DFT results

At the GW (G0W0@r²SCAN) level, Ge(TeO3)2 [P21/c, #14] shows a theoretical direct band gap of 6.30 eV, a QP renormalization factor Z_VBM of 0.78, a QP renormalization factor Z_CBM of 0.82, a theoretical Eg^SOC of 6.14 eV and a theoretical direct band gap with SOC of 6.23 eV.